First-principles data

crystal & system & method & mean bond length from Ti to the ligand's O on N [Å] & mean bond length from Ti to the ligand's carbonyl O [Å] & d_avg(Ti–OH) [Å] & average Ti–OH₂ bond length [Å] & n_HB donated to outer-shell waters & hydrogen-bond number N_HB (donor: outer waters, acceptor: solute) \\
\hline
[Ti(C2H4NO2)(OH)3(H2O)] species in an aqueous medium & octahedral, singlet, ligand bound by 1 O on N and 1 carbonyl O, protonated at amide N; ligand, in any protonation state: acetohydroxamate & B3LYP-D4/C-PCM with 12 explicit outer waters & 2.033 & 2.145 & 1.853 & 2.200 & 6 & 5 \\